DFT results

## wurtzite AlN (space group P63mc), neutral Al vacancy, 48-atom cell
r2SCAN results
mean radial displacement of the defect's first coordination shell (positive outward): 0.189 Å
largest displacement magnitude among host-lattice atoms: 0.190 Å

## GaAl3PAs3 (space group R3m), neutral aluminum on the arsenic site (Al_As) (next to 3 Al and 1 Ga), 32-site supercell
PBE results
mean radial displacement of the defect's first coordination shell (positive outward): 0.072 Å
largest displacement magnitude among host-lattice atoms: 0.098 Å

## LaY3O6 (space group P3m1), neutral missing yttrium atom (v_Y) (site 2 of 3), 30-site supercell
r2SCAN results
mean radial displacement of the defect's first coordination shell (positive outward): 0.195 Å
largest displacement magnitude among host-lattice atoms: 0.621 Å

## HfPtSi2 (space group Pmn21), neutral Hf-on-Pt antisite, 32-atom cell
PBEsol results
mean radial displacement of the defect's first coordination shell (positive outward): 0.076 Å
largest displacement magnitude among host-lattice atoms: 1.001 Å

## KMo2AgC2 (space group P-6m2), neutral missing molybdenum atom (v_Mo), 24-site supercell
PBE results
mean radial displacement of the defect's first coordination shell (positive outward): 0.185 Å
largest displacement magnitude among host-lattice atoms: 0.197 Å

## Ga8Se7S (space group P1), neutral Ga vacancy (site 7 of 8), 32-atom cell
PBE+D3(BJ) results
mean radial displacement of the defect's first coordination shell (positive outward): -0.282 Å
largest displacement magnitude among host-lattice atoms: 1.236 Å

## Zn6S4SeTe (space group P3m1), neutral missing zinc atom (v_Zn) (site 3 of 6), 36-site supercell
PBEsol results
mean radial displacement of the defect's first coordination shell (positive outward): -0.169 Å
largest displacement magnitude among host-lattice atoms: 0.191 Å

## BeZnSe2 (space group R3m), neutral beryllium on the zinc site (Be_Zn), 28-site supercell
r2SCAN results
mean radial displacement of the defect's first coordination shell (positive outward): -0.156 Å
largest displacement magnitude among host-lattice atoms: 0.164 Å